With PBEsol, we obtain for β-Co2P2O7 (120° spiral magnetic order) a highest spin moment of any atom of 2.604 μ_B and an energy relative to the state initialized with parallel spins of -5.606 meV per Co atom.
With PBEsol, we obtain for Mn3 Ni2 (space group P4/mmm) (remark: doubtful) a lowest zone-center optical phonon frequency (negative if imaginary) of 83.44 1/cm.
With PBEsol, we obtain for Lu2ZnNi2 (space group Immm) (-1.5% uniaxial strain along [100]) a N(E) within ~0.2 eV of E_F of 0.619 states/eV per atom, a ΔE vs. the undeformed cell of 1.510 meV atom⁻¹ and a uniaxial stress (tension positive) of -1.715 GPa.
Calculations on Au1 Hf3 N1 (space group Pm-3m) (biaxially strained by +1% in the (110) plane) with rVV10 yield a V/N of 17.6 Å³/atom.
With r2SCAN, we obtain for AuCu3 (space group P4/nmm) (remark: doubtful: two programs disagree under PBEsol) a mean Au-site bond distance (CN = 12) of 2.842 angstrom.
Calculations on GeS2 (space group P42/nmc) (at 1 GPa) with HSE06+D3 yield a computed minimum vertical band gap of 2.620 eV and a reciprocal of the direction-averaged inverse hole effective mass of 1.091 m_e.
Calculations on B1 C1 Ti4 (space group Imma) with AM05 yield a N(E) within ~0.4 eV of E_F of 0.706 states/eV per atom.
With B3LYP, we obtain for Ba2 O6 Sn1 Ti1 (space group Fm-3m) (biaxially strained by -1.5% in the (001) plane) a computed band-gap energy of 5.07 eV.
Calculations on Hf1 Nb2 Se2 Te6 Ti1 (space group P1) with HSE06+D3(BJ) yield a computed band-gap energy of 0.00 eV.
Calculations on Ga5 Rh1 U1 (space group P4/mmm) with HSE06 yield a computed band-gap energy of 0.00 eV.
With HSE06, we obtain for Ga1 Lu2 Si2 (space group Immm) a computed band-gap energy of 0.00 eV.
With r2SCAN, we obtain for Ag1 Al1 Cu2 Ni12 (space group P-1) (biaxially strained by +3% in the (010) plane, cell otherwise fixed) a N(E) within ~0.4 eV of E_F of 0.985 states/eV per atom, a near-E_F spin polarization of -64.21 %, a highest spin moment of any atom of 0.738 μ_B, a ΔE vs. the undeformed cell of 25.22 meV atom⁻¹ and a direction-averaged in-plane stress σ_ip (positive for tension) of 11.15 GPa.
With AM05, we obtain for Ag1 Al4 Cu1 Ni6 (space group I4/mmm) a N(E) within ~0.4 eV of E_F of 0.487 states/eV per atom.
Calculations on Au1 Co1 S2 (space group R-3m) with r2SCAN yield a reciprocal of the direction-averaged inverse hole effective mass of 0.765 m_e, a Hill shear modulus of 48.55 GPa, a polycrystalline Young's modulus (Hill) of 128.0 GPa, a C11 of 173.5 GPa and a C12 of 57.26 GPa.
With HSE06, we obtain for Ca2 N1 Sb1 Zn1 (space group P21/m) (biaxially strained by +1% in the (100) plane, cell otherwise fixed) an avg. NN distance r_NN of 2.256 angstrom, a shortest Sb–X distance (X in the first shell) of 2.586 angstrom and a longest center-to-vertex distance in the Sb coordination polyhedron of 2.586 angstrom.
With r2SCAN, we obtain for Mg5 S2 Se1 Te2 (space group Cm) an E_form of -1.35 eV per atom.